| formula | symmetry | theory | density of electronic states at ε_F [per eV per atom] |
|---|---|---|---|
| Sn2GeSe3 | Immm | r2SCAN+rVV10 | 0.017 |
| ordered Hf0.25Ti0.75N | #65 | r²SCAN | 0.41 |
| Sc2Mn4Ni3C3 | #15 | r²SCAN | 0.45 |
| ZrTaIr2 | #38 | r²SCAN | 0.56 |
| La2TaS6 | P21/c | r²SCAN | 0.48 |
| Ca3Pd2As4 | #12 | r²SCAN | 0.37 |
| Hf2CoB2 | #127 | r²SCAN | 0.31 |
| Ni2SnTe | #187 | r²SCAN | 0.43 |
| ZrTi3Fe4 | P4/mmm | r²SCAN | 0.64 |
| Y3Mn4Ge4 | #71 | r²SCAN | 0.55 |
| RuAu5Zn6 | #65 | r²SCAN | 0.34 |
| Ba2TaAs3 | #63 | r2SCAN+rVV10 | 0.31 |
| Sc5Mg2Rh2Ga | #127 | r²SCAN | 0.83 |
| CuCoAlSe4 | P4122 | r²SCAN | 0.56 |
| BaAu | #63 | r²SCAN | 0.74 |
| MnCoAs2 | #164 | r²SCAN | 0.32 |
| Y3Cu4Sn2Si2 | #71 | r²SCAN | 0.21 |
| La2RuN3 | #71 | r²SCAN | 0.029 |
| zirconium(III) chloride | #193 | r2SCAN+rVV10 | 0.15 |
| Ba2NiRh3Sn4 | #115 | r²SCAN | 0.73 |
| La2ScNi3Ge4 | #115 | r²SCAN | 0.50 |
| Nb5CrRu4 | P4/mmm | r²SCAN | 0.52 |
| Ag8Zn4Ga | #12 | r²SCAN | 0.26 |
| Nb5VIr2 | #115 | r²SCAN | 0.56 |
| Mg2Rh2Si | #127 | r²SCAN | 0.43 |
| Y2FeIr4Si3 | P-4m2 | r²SCAN | 0.43 |
| ScZrPd2 | #123 | r²SCAN | 0.88 |
| LaCo2Ga | #51 | r²SCAN | 0.82 |
| BaRuRhGe2 | I-4m2 | r²SCAN | 0.37 |
| TiTa | P21/m | r²SCAN | 1.13 |
| Ca2BiIrO6 | #14 | r²SCAN | 0.30 |
| La2AgIn | #123 | r²SCAN | 0.82 |